Computed values

[r2SCAN] Zn3WN4 [Pmn21] (remark: doubtful): average electron effective mass = 0.83 mₑ
[PBEsol] orthorhombic PtSi, Zn-for-Pt substitution, 1 in 16 (remark: doubtful: it includes the strain energy of another functional's geometry): substitutional energy = 2.10 eV
[r2SCAN] TiAs(11-20) surface [#194], 9.0 Å film (remark: doubtful: it includes the strain energy of another functional's geometry): E_surf = 1.51 J/m²
[r²SCAN+D3(BJ)] BiSb5Te9 [#8], two-dimensional structure, 2 layers: average electron effective mass = 0.10 mₑ